{"compound": "Zr2GeSiO8", "space_group": "I-4", "method": "MACE-MPA-0 (machine-learned potential)", "ΔHf [eV/atom]": -2.94}